Computed values

* K3TiTa2O9 [P-3m1], neutral O vacancy (next to 2 Ta), 30-atom cell, from the pure elements: DFT-PBEsol defect formation energy 0.6 eV